Simulation summary

crystal; symmetry; case; method; remark; effective mass of electrons [m0]
Cd3TeSSe; Cm; -; PBE; -; 0.07
TiSiO4 (titanium orthosilicate); P2; -; PBEsol; doubtful; 5.14
Sc3InGa2Al2O12; R3; -; PBE; -; 0.43
Zn2CdGa2GeO8; Cm; -; PBE+D3(BJ); -; 0.16
Sb2S2Te; Cm; -; PBE+D3(BJ); -; 0.30
NaLiTaNbO6; R3; -; PBEsol; -; 1.36
B6P5N; P31m; -; PBE; -; 0.34
Ba2SrCaTi4O12; Imm2; -; LDA; -; 0.58
orthorhombic germanium monosulfide; -; 2D sheet, layer count 2; rev-vdW-DF2; doubtful; 1.26
NaLi3Ta4O12; R32; -; r2SCAN; -; 0.64
Al3Ga3As4Sb2; Cm; -; r2SCAN; -; 0.10
Sn3SiC4; P-43m; -; LAK; -; 1.24
CaTe2; Pa-3; -; PBE; -; 1.03
Mg2TiGeO6; R3; -; LDA; -; 1.38
CdCoC2O6; R-3; -; PBE; doubtful; 3.21
HfPbSi4N8; P1; -; PBEsol; -; 0.43
La2LuYO6; Pm; -; LDA; -; 1.26
Cs6O2ICl; P-6m2; -; PBE+D3; -; 0.37
In4SiGe3O14; R-3m; -; PBE+D3(BJ); -; 0.19
Ba2HF3; R3m; -; PBE+D3(BJ); -; 0.93
BiSbSe2Te; R3m; -; PBE; -; 0.12
1T-hafnium disulphide; -; 2D sheet, 1-layer; GLLB-SC; -; 0.46
Pd3P2S8; P-3m1; sheet, 1 layer; PBE+D3(BJ); -; 1.74
Mg4ZnCd2O7; Cm; -; r2SCAN+rVV10; -; 0.28